Computed values

| formula | case | theory | remark | log10 of the reaction probability per collision from the gas (300 °C, if the layer doesn't block it) |
|---|---|---|---|---|
| Rh(acac)3(ads) → Rh(acac)2(ads) + acac(ads) on CO-precovered Rh(111) (5.7 CO/nm²) | 1.57 nm² cell, acac: acetylacetonate | harmonic transition-state theory on optB88-vdW//rev-vdW-DF2 | the same calculation in rev-vdW-DF2 missed its lab check on clean surfaces' barriers; the saddle has no imaginary mode on a rigid slab; any barrier to entering the layer is left out; DFT didn't follow the whole path; may be too fast, as any rise to the separated fragments isn't counted | 0.0 |